Simulation summary

Formula & Symmetry & System & Method & Remark & Result \\
\hline
orthorhombic RhIr$_{3}$O$_{8}$ & No. 65 & Cl$_{O}$ (site 2 of 3), 1 out of 16 & PBEsol & - & unit-cell parameter a 6.329 Å; cell length b 6.539 Å; cell parameter along the c axis 6.335 Å; average distance from the dopant site to its 3 nearest neighbors 2.200 Å; ΔV/V (per-atom volumes) 3.751 % \\
orthorhombic ordered Sn$_{0.5}$Si$_{0.5}$ & No. 51 & Ga$_{Si}$, 6.25% Ga substitution & PBE & doubtful & unit-cell parameter a 4.157 Å; cell parameter along the c axis 6.190 Å \\